First-principles data

crystal  symmetry  functional  bulk modulus [GPa]
TiPdGeSi  Pmn21  PET-MAD-S 1.6 (machine-learned potential)  119
ZrCs₂Br₅I  I4mm  DFT-PBEsol  11
W3TeSe8  R-3m  rVV10  34
ordered Cd₀.₅Zn₀.₅S₀.₇₅Se₀.₂₅  Cmm2  Stillinger-Weber (force field)  69
NbAg₃S₂Se₂  Cmm2  DFT-PBEsol  28
ordered Mg₀.₅Zn₀.₅Se  R3m  DFT-PBEsol  55
ZnSeSC₂O₆F₆  R3  SevenNet-0+D3(BJ) (machine-learned potential)  16
AuCuInGaSe4  I-4  DFT-r2SCAN  64
Ga₂CdS₄  P-42m  N12  49
LaPtSiN  P4/nmm  DFT-HSE06  158
Ni₂La₂SiAs  P-6m2  SevenNet-l3i5 (machine-learned potential)  99
VNa₂KO₄  I-42m  PET-MAD-S 1.6 (machine-learned potential)  46